DFT results

formula  space group  system  functional  result
monoclinic GeAs  -  two-dimensional (2D) nanosheet, 2 layers  LDA  directional harmonic mean hole mass ⟨1/m_h*⟩⁻¹ 0.606 m0
Co-Sn compound CoSn2  I4/mcm  (101) surface plane, 10.2 Å film  PBEsol  mean nearest-neighbour distance 2.600 Å; slab thickness between the outermost nuclei 8.877 Å; min. internuclear distance 2.521 Å